Simulation summary

CoLaN (space group P42/mmc); DFT (r2SCAN); states at the Fermi level: 0.26 per eV per atom
Sn2Rh3Mg2 (space group R-3m); DFT (r2SCAN); states at the Fermi level: 0.58 per eV per atom
InNi2La2 (space group Pbam); DFT (r2SCAN); states at the Fermi level: 0.61 per eV per atom
ZnY3N (space group Cmcm); DFT (r2SCAN); states at the Fermi level: 0.45 per eV per atom
Ni8LaCaC2 (space group P6/mmm); DFT (r2SCAN); states at the Fermi level: 0.65 per eV per atom
AlPd12Mn3 (space group P4/mmm); DFT (r2SCAN); states at the Fermi level: 0.86 per eV per atom
Hg2Os2O7 (space group Fd-3m); DFT (r2SCAN); states at the Fermi level: 0.11 per eV per atom
Co2MnHf8 (space group C2/m); DFT (r2SCAN); states at the Fermi level: 0.72 per eV per atom
Ga7Ir5Y6 (space group P63/mcm); DFT (r2SCAN); states at the Fermi level: 0.49 per eV per atom
RuMgBaP (space group P4/nmm); r2SCAN+rVV10; states at the Fermi level: 0.40 per eV per atom
Pd2IrPa (space group P4/mmm); DFT (r2SCAN); states at the Fermi level: 0.21 per eV per atom
GaNi3 (space group P63/mmc); DFT (r2SCAN); states at the Fermi level: 0.69 per eV per atom
CdAuSb (space group F-43m); DFT (r2SCAN); states at the Fermi level: 0.24 per eV per atom
TaS3 (space group C2/m); r2SCAN+rVV10; states at the Fermi level: 0.10 per eV per atom
Hf5Ge2Sb2 (space group Cmce); DFT (r2SCAN); states at the Fermi level: 0.37 per eV per atom
Rh5Zn2Al (space group I4/mmm); DFT (r2SCAN); states at the Fermi level: 0.66 per eV per atom
PdRh2V (space group P4/mmm); DFT (r2SCAN); states at the Fermi level: 0.94 per eV per atom
Zr3Sc5N8 (space group R-3m); DFT (r2SCAN); states at the Fermi level: 0.21 per eV per atom
Al6AuPd5 (space group Cmmm); DFT (r2SCAN); states at the Fermi level: 0.27 per eV per atom
Fe6Sc2Ge3 (space group P-62m); DFT (r2SCAN); states at the Fermi level: 0.58 per eV per atom
CoNiCuS4 (space group Imma); DFT (r2SCAN); states at the Fermi level: 0.31 per eV per atom
SnAg2Ca3 (space group P-3m1); DFT (r2SCAN); states at the Fermi level: 0.30 per eV per atom
La2Mg4PdAu (space group Amm2); DFT (r2SCAN); states at the Fermi level: 0.50 per eV per atom
Ca5Sr7Ba (space group Imm2); DFT (r2SCAN); states at the Fermi level: 0.96 per eV per atom
Sn2Ag2Mg2Ba (space group R-3m); DFT (r2SCAN); states at the Fermi level: 0.28 per eV per atom
AuAgZr6 (space group I4/mmm); DFT (r2SCAN); states at the Fermi level: 0.64 per eV per atom
Ru2Ba2Si2C (space group C2/m); DFT (r2SCAN); states at the Fermi level: 0.32 per eV per atom
SnMg2LaN (space group P4/mmm); DFT (r2SCAN); states at the Fermi level: 0.066 per eV per atom
Cr3P4O14 (space group P21/c); r2SCAN+U; states at the Fermi level: 0.18 per eV per atom
Al5CrSc (space group P4/mmm); DFT (r2SCAN); states at the Fermi level: 0.37 per eV per atom
ZnCuMg4 (space group I422); DFT (r2SCAN); states at the Fermi level: 0.30 per eV per atom
Sn4Rh6B (space group P63/mmc); DFT (r2SCAN); states at the Fermi level: 0.22 per eV per atom